r²SCAN molecular dynamics run on silicon nitride, N primary knock-on atom (PKA), β-Si₃N₄ structure, PKA off the threefold axes with 3 Si neighbors, 182-atom supercell, 0 K, recoil direction ~3° from [112̄0] and 60° from the direction to a bonded neighbor, impact parameter 1.4 Å with the N atom 2.5 Å ahead finished: highest kinetic energy reached by any atom except the primary knock-on atom after a recoil of 11.9 eV = 1.2 eV, highest kinetic energy reached by any atom except the primary knock-on atom after a recoil of 14.3 eV = 1.2 eV, highest kinetic energy reached by any atom except the primary knock-on atom after a recoil of 17.2 eV = 1.8 eV, highest kinetic energy reached by any atom except the primary knock-on atom after a recoil of 20.6 eV = 1.7 eV, highest kinetic energy reached by any atom except the primary knock-on atom after a recoil of 22.6 eV = 3.4 eV, highest kinetic energy reached by any atom except the primary knock-on atom after a recoil of 24.8 eV = 2.8 eV